Simulation summary

compound	space group	system	method	result
Cu5Sn2Te7	C2, #5	-	DFT-r2SCAN	bulk modulus 54 GPa
Ti2TaAlC2	P6_3/mmc, #194	-	DFT-r2SCAN	volume 12.9 Å³ per atom
CaSn4Te5	R-3m, #166	temperature: 300	Boltzmann equation in r2SCAN+rVV10	mean lattice thermal conductivity in r2SCAN with dispersion forces at 300 K 1.06 W/(m K); lattice thermal conductivity in its worst direction at 300 K by the Boltzmann equation in r2SCAN 0.93 W/(m K); ratio of the best direction's lattice thermal conductivity to the worst's at 300 K by the Boltzmann equation in r2SCAN 1.20; mean width of the phonons, as a share of their frequency, at 300 K by the Boltzmann equation in r2SCAN 4.59 %; share of the lattice thermal conductivity that is tunnelling between modes at 300 K by the Boltzmann equation in r2SCAN 33.60 %
Mg2SnSiP4	I-4	-	DFT-HSE06	computed least direct gap 2.32 eV
MgHg2Te3	Imm2, #44	temperature: 300	Boltzmann equation in r2SCAN	mean lattice thermal conductivity at 300 K by the Boltzmann equation in r2SCAN 0.75 W/(m K); lattice thermal conductivity in r2SCAN at 300 K in the worst direction 0.606 W/(m K); ratio of the best direction's lattice thermal conductivity to the worst's at 300 K by the Boltzmann equation in r2SCAN 1.42; mean width of the phonons, as a share of their frequency, at 300 K by the Boltzmann equation in r2SCAN 6.88 %; share of the lattice thermal conductivity that is tunnelling between modes at 300 K by the Boltzmann equation in r2SCAN 10.66 %
CaSmGa4	F-43m, #216	-	DFT-r2SCAN	formation energy -0.55 eV per atom
AgZnInTe3	Cm	-	r2SCAN's bands fitted to HSE06's (with spin-orbit coupling)	band gap of the bands used, in HSE06 with spin-orbit coupling 0.82 eV
Sr2Cu2ZrS5	C2/m, #12	-	DFT-r2SCAN	electron-phonon coupling λ with 0.1 holes per atom in r2SCAN 0.26; logarithmic mean energy of the phonons that couple with 0.1 holes per atom in r2SCAN 14.2 meV; superconducting temperature by anisotropic theory with 0.1 holes per atom in r2SCAN 0.0 K; superconducting temperature with 0.1 holes per atom in r2SCAN 0.0 K
Ge4TeSe3	Pmn2_1, #31	(100) surface	r2SCAN+rVV10	surface energy 0.30 J/m²
Ti2WB2	P4/mbm, #127	-	DFT-r2SCAN	density 8.71 g/cm³; energy above competing phases 41 meV/atom; cohesive energy 6.62 eV/atom; states at Fermi level 0.43 per eV per atom
Ba2Ta2O7	Cmcm, #63	-	DFT-r2SCAN	free path beyond which half of the heat is carried at 300 K by the Boltzmann equation in r2SCAN 7.6 nm; mean lattice thermal conductivity with one isotope of each element at 300 K by the Boltzmann equation in r2SCAN 3.47 W/(m K); share of the heat-carrying phonons' scattering that is by four-phonon collisions at 300 K by the Boltzmann equation in r2SCAN 6.9 %
orthorhombic CaHfO3	Pnma	(001) surface	DFT-r2SCAN	surface energy 1.42 J/m²
HfTi4N4	I4/m, #87	(001) surface	DFT-r2SCAN	surface energy 1.59 J/m²
SmTe	Pm-3m	-	DFT-HSE06	formation energy -1.50 eV per atom
Ba2Cu2O3	C2/m	-	r2SCANh	computed least direct gap 3.31 eV; computed band gap with spin-orbit coupling 3.09 eV; density 5.06 g/cm³; energy above competing phases 22 meV/atom
Zr8Sn4CN3	P-3m1, #164	-	DFT-r2SCAN	net magnetic moment 0.00 μB per atom